Calculated properties

| formula | space group | system | functional | remark | result |
|---|---|---|---|---|---|
| Ti6Ga2O | Fm-3m | (111) surface, ending in half a plane of O over Ti3Ga, from the bulk band edges | hybrid DFT (HSE06) | - | valence band maximum below the vacuum level 4.6 eV |
| MnTaV2O8 | Cmmm | (010) surface, 2 O termination above MnTaV2O4 | DFT (r2SCAN) | - | local moment on the manganese atoms nearest the surface 3.87 μ_B |
| GdNiSb2 | P4/nmm | (100) surface, ending in GdNiSb2 over GdNiSb2 | DFT (r2SCAN) | - | γ_surf 0.9 J/m2 |
| Y2Co(SO4)2(TeO3)2 | P-1 | (001) surface, ending in half a plane of Co over O | r2SCAN+U | - | γ_surf 0.6 J/m2 |
| Y2ZnO4 | C2/m | (001) surface, ending in O over Y | DFT (r2SCAN) | - | half the trace of the surface stress tensor (tensile positive) 1.0 N/m |
| CaTiN2 | Pmmn | (010) surface, CaTiN2 termination above CaTiN2, from the bulk band edges | hybrid DFT (HSE06) | - | valence band maximum below the vacuum level 4.3 eV |
| Ba4O3 | P-43m | hole trapped by its own lattice distortion | r2SCAN+rVV10 | no self-trapped carrier was found | self-trapping energy 0.00 eV |
| Ga0.25In0.75N | P6_3mc | chemically disordered alloy | DFT (r2SCAN) | - | ΔE_mix 31.4 meV atom⁻¹; regular-solution interaction parameter 0.335 eV per shared site; crystal density 6.76 g cm⁻³; excess volume relative to Vegard's law -0.1 % |